Calculated properties

compound, functional, coefficient of linear thermal expansion parallel to c at 300 K from DFT with the r2SCAN functional [×10⁻⁶ K⁻¹], experiment
cubic GaP, "r²SCAN, quasi-harmonic to first order", 5.2, "linear thermal expansion coefficient = 5.3 10⁻⁶/K (zincblende, single crystal, 300 K, n-type, 1-8e16 cm-3)"